W₂RuN in P6̄m2 was studied in MS-PBEl, where its density of states within about 0.2 eV of the Fermi level equals 0.486 states/eV per atom and its mean Fermi velocity equals 4.115 10⁵ m/s.